Calculated properties

PET-OMAD-S (machine-learned potential) gives ZnCd2Se3 in #156 (-3% strain along [0001], no Poisson relaxation) an energy relative to the unstrained cell of 6.974 meV/atom and a uniaxial stress, positive in tension of -2.875 GPa.
PBEsol gives Sc2SiGeO7 in Cm (-1.5% biaxial strain in the (001) plane) an energy relative to the unstrained cell of 3.083 meV/atom and a mean in-plane stress, positive in tension of -2.808 GPa.
PBEsol gives In3Al2PSb4 in #160 ((0001) biaxial strain, ε = +3%) an energy relative to the unstrained cell of 16.73 meV/atom and a mean in-plane stress, positive in tension of 2.803 GPa.
WC gives ZrRuTe in F-43m (+0.8% uniaxial strain along [111]) an energy relative to the unstrained cell of 0.700 meV/atom and a uniaxial stress, positive in tension of 1.328 GPa.
PET-MAD-S 1.6 (machine-learned potential) gives Pd7In in #139 (uniaxial strain ε = +2% along [100]) an energy relative to the unstrained cell of 1.585 meV/atom and a uniaxial stress, positive in tension of 1.670 GPa.
MACE-MPA-0 (machine-learned potential) gives Al2ZrO5 in #63 ((001) biaxial strain, ε = -0.5%) an energy relative to the unstrained cell of 0.506 meV/atom and a mean in-plane stress, positive in tension of -1.410 GPa.
PET-MAD-S 1.6 (machine-learned potential) gives AgCuIn in #107 ((100) biaxial strain, ε = -3%) an energy relative to the unstrained cell of 3.228 meV/atom and a mean in-plane stress, positive in tension of -0.872 GPa.
GFN1-xTB (tight binding) predicts that Be4Se3O in #215 (uniaxial strain ε = +1% along [110]) has an energy relative to the unstrained cell of 0.729 meV/atom and a uniaxial stress, positive in tension of 1.586 GPa.